First-principles data

oxygen vacancy complexed with nitrogen in the vicinity of the interface of amorphous Al<sub>2</sub>O<sub>3</sub> with bixbyite-type In<sub>2</sub>O<sub>3</sub>(001), 1.9 Å into the amorphous Al2O3 from interface 1 by HISS (remark: one site in one model; one charge is only metastable; the glass itself may hold the carrier; the same calculation in HSE06 missed its lab check) -> E(0/-1) − E<sub>V</sub> in bixbyite In<sub>2</sub>O<sub>3</sub> 3.67 eV